The reaction Si-OH + CH3OH → Si-OCH3 + H2O of one molecule with one Si-OH bond in non-crystalline SiO2 with 1 mol of OH per 6 mol of Si (simulation cell Si36O75H6) (mean over 3 typical bonds) was studied in r2SCAN on r2SCAN+rVV10 geometries (remark: the same calculation in r2SCAN+rVV10 missed its lab check on reaction energies; the glass is a bond-switching model), where its final-state energy relative to the free reactant molecule and pristine glass (by-product in the gas phase, negative if exoergic) equals 0.27 eV.
Within r²SCAN, an indium–vacancy defect pair (In_Ga–V_Ga) in GaN (gallium nitride) (net spin 3 μB at charge 0 and 2 μB at charge -1) (remark: the spin is unsure) is found to have a configuration coordinate displacement ΔQ for the 0/-1 transition of 1.82 amu^½ Å and a maximum ionic displacement between the 0 and -1 charge states of 0.11 Å.
Vanadium replacing zirconium in monoclinic zirconia (net spin 0 μB at charge +1 and 1 μB at charge 0) was studied in HSE06 + one-dimensional multiphonon theory (remark: the host also self-traps holes; depends on where the coupling is taken; such values missed their lab check badly, and real capture can be far faster), where its direct non-radiative multiphonon capture cross-section for holes at 300 K, defect initially in charge state 0 equals 1.1e-16 cm², its direct non-radiative multiphonon capture cross-section for holes at 150 K, defect initially in charge state 0 equals 7.7e-17 cm², its direct non-radiative multiphonon capture cross-section for holes at 450 K, defect initially in charge state 0 equals 1.8e-16 cm², its direct multiphonon hole capture coefficient at 300 K for the defect in charge state 0 equals 7.1e-10 cm³/s and its Ea(σp) near 300 K, q = 0 before capture equals 0.03 eV.
Within r²SCAN, an O atom (neighbours Ga at 1.90 Å (which has 3 O), Ga at 1.91 Å (5 O), In at 2.14 Å (6 O); 2.98 Å from the defect) at an O vacancy holding one H (charge -1; as H on metal; the missing O was bonded to 3 Ga; nearest metals Ga at 1.9 Å, Ga at 2.2 Å, Ga at 2.5 Å, Ga at 2.5 Å and Ga at 2.9 Å) in amorphous oxide of In and Ga in the atomic ratio 1:2 (remark: such values missed their lab check; a learned potential made the glass; metals trap two of the electrons, and in HSE06 such forms are almost never as stable as charge +1; includes a lasting rearrangement of the glass) is found to have a ¹⁷O QCC (C_Q) of 5.63 MHz and a quadrupole asymmetry parameter η of 0.30.